Simulation summary

We ran HLE17 on monoclinic TiCaF5 (space group C2/c) and found that its magnetization M is 0.1 μ_B/atom. We ran r²SCAN+rVV10 on monoclinic FeCaOS (space group P2_1) (biaxially strained by +2.4% in the (100) plane, cell otherwise fixed) and found that its magnetization M is 0.0 μ_B/atom. When Ge2NiF6 (space group P-3) is calculated with SCAN0, the magnetization M is 0.2 μ_B/atom. When cubic Co4CuNb (space group F-43m) is calculated with LDA, the magnetization M is 0.5 μ_B/atom. We ran HSE06 on monoclinic Er2Ba2O5 (space group C2/m) (biaxially strained by +0.75% in the (010) plane) and found that its magnetization M is 0.7 μ_B/atom. When tetragonal Mn4Fe (space group I4/m) (P = 12 GPa) is calculated with PBEsol, the magnetization M is 0.0 μ_B/atom. We ran rev-vdW-DF2 on MnIr8 (space group I4/mmm) and found that its magnetization M is 0.1 μ_B/atom. We ran AM05 on cubic tetracobalt nitride (space group Pm-3m) (biaxially strained by -3% in the (111) plane) and found that its magnetization M is 1.2 μ_B/atom. When orthorhombic MnCa2O3 (space group Immm) (keeping the Ca2CuO3 lattice) is calculated with PBEsol+SOC, the magnetization M is 0.5 μ_B/atom. When triclinic NiLaO4 (space group P-1) is calculated with TASK, the magnetization M is 0.2 μ_B/atom. We ran r2SCAN on rhombohedral IrBaCl6 (space group R-3m) and found that its magnetization M is 0.1 μ_B/atom. In the lab, CoY (amorphous) shows a saturation moment per atom of 0.3 μB (film, 4.2 K). We ran HSE06 on CrB-type CoY and found that its magnetization M is 0.3 μ_B/atom.